Simulation summary

Ta2Pd4Hg3 in C2/m by PBEsol -> mean distance from Hg to its 12 nearest neighbours 2.892 Å
ordered Ni4Zn0.5Hg2.5Ge in Amm2 by r2SCAN -> mean distance from Hg to its 12 nearest neighbours 2.800 Å